First-principles data

crystal, space group, case, functional, remark, result, experiment
Ru1 Ta1 Ti4(0 1 0), No. 12, film thickness 6.7 Å, r2SCAN+D3(BJ)+SOC, -, density of states N(E) averaged over approximately EF ± 0.2 eV 1.313 states/eV per atom, -
ordered YPt₂Ge₁.₅Si₀.₅, No. 115, "neutral Ge self-interstitial, 30 atoms/cell", r2SCAN meta-GGA, -, maximum host-atom displacement 1.808 Å, -
Al3 Ge2 Sc2, -, "(100) surface slab, ca. 10 Å thick, in the ordered crystal's own setting, outermost Al sites occupied by Mg", HSE06 hybrid DFT, -, WF 3.4 eV, -
ordered PtSe₁.₈Te₀.₂, No. 1, "Fe-for-Pt substitution (site 5 of 5), 1 of 10 replaced", r2SCAN+rVV10, -, substitution energy 0.8 eV, -
In2 S1 Se1 Te1, -, "neutral In vacancy (5-fold site) in a sheet, 35 atoms/cell", r2SCAN meta-GGA, "doubtful: the cells may differ in a second way, such as a distortion that only some of them made, so their differences needn't come from the stated change", out-of-plane distance between the outermost atoms 6.738 Å; average outward relaxation of the first-neighbor shell around the defect -0.283 Å; maximum host-atom displacement 1.709 Å, -
Al2 W1 Zn1, No. 119, "neutral Al antisite on the Zn site, 36 atoms/cell", r2SCAN+SOC, -, density of states N(E) averaged over approximately EF ± 0.4 eV 0.145 states/eV per atom, -
Co2 Hf1 P2, No. 164, "neutral interstitial N, 30-atom host supercell, chemical potentials taken from the elemental phases", DFT (PBEsol), -, defect formation enthalpy ΔHf 1.2 eV, -
As2 Sn2 Te5, No. 164, -, HSE06 hybrid DFT, -, theoretical largest gap near EF 0.284 eV; theoretical E_gap (HOMO-LUMO) 0.284 eV, -
CdNi3O4, Pm-3n, -, r2SCAN meta-GGA, -, ΔEf -1.1 eV/atom, -
As4 Ca1 Hf1 Y2, No. 10, -, r2SCAN meta-GGA, -, density of states N(E) averaged over approximately EF ± 0.4 eV 0.127 states/eV per atom, -
ordered BaSe₀.₅Te₀.₅, No. 166, -, DFT (PBEsol), -, V/N 38 A^3/atom, -
Ca3PdIn3Sn2, P-62m, "(10-10) surface, 19.6 Å film", HSE06 hybrid DFT, doubtful, density of states N(E) averaged over approximately EF ± 0.2 eV 0.369 states/eV per atom, -
NbWS2Se2, C2/m, -, rVV10, -, minimum optical phonon frequency ω_min at the Γ point (imaginary modes negative) 17.54 cm-1, -
Ag1 Au2 Cu2 In4 Pd3, No. 156, -, AM05, doubtful: it includes the strain energy of another functional's geometry, ΔE_mix vs. P3m1 Pd₃AgCu₄In₄ and P3m1 Pd₃AgAu₄In₄ -7.783 meV per atom, -
tysonite-type bismuth trifluoride(0001), -, film thickness 10.7 Å, r2SCAN+SOC, -, IP 8.5 eV, -
α-vanadium pentoxide, No. 59, "Zr-for-vanadium substitution, 1 of 8 replaced", r2SCAN meta-GGA, -, theoretical largest gap near EF 1.434 eV; theoretical E_gap (HOMO-LUMO) 1.434 eV, undoped V2O5 (Pmmn): band gap = 2.34 eV